Calculated properties

| Formula | Space group | Method | Remark | V/N [Å3/atom] |
|---|---|---|---|---|
| Ga1 S2 Sb3 Se2 Te2 | Cm | DFT (LDA) | - | 26.4 |
| Cr1 La2 Mo1 O8 | C2 | DFT-HSE06 | doubtful | 13.6 |